Computed values

Within DFT-PBEsol, Sr replacing Y in Ag2YSi2 [I4/mmm, No. 139] (1 in 5) is found to have a density of states within about 0.4 eV of the Fermi level of 0.242 states/eV per atom. Within r²SCAN+rVV10, a neutral Ag-on-Cu antisite in L12 AgCu3 [Pm-3m] (32-atom cell) is found to have a density of states within about 0.4 eV of the Fermi level of 0.293 states/eV per atom. Pd replacing Zr in Ni2ZrSi2 [I4/mmm, No. 139] (1 in 5) was studied in DFT-PBEsol, where its density of states within about 0.4 eV of the Fermi level equals 0.572 states/eV per atom. Within DFT (r2SCAN), a neutral Co vacancy in V2Co2Zn [P4/mbm] (30-atom cell) is found to have a density of states within about 0.4 eV of the Fermi level of 0.784 states/eV per atom.